{"compound": "gaseous Li(OH)", "system": "name: hydroxolithium", "method": "PBE0-D3(BJ)//ωB97X-D3(BJ)", "remark": "not checked against measurements; more diffuse functions might bind the anion more", "adiabatic electron affinity (AEA) [eV]": 0.32, "VDE of the anion [eV]": 0.32}